Computed values

Task: estimate the ωB97X-D3(BJ) result for gaseous WF6(SMe2) (name: (dimethyl sulfide)hexafluorotungsten).
Answer: largest F-W-S angle 142 degrees